According to PET-OMAD-S (machine-learned potential), cubic AsNiSe (space group P2₁3, No. 198) has a B_0 of 112 GPa. According to PET-MAD-S 1.6 (machine-learned potential), hexagonal indium silver antimonide (InAg₂Sb) (space group P6̄m2, No. 187) has a B_0 of 63 GPa.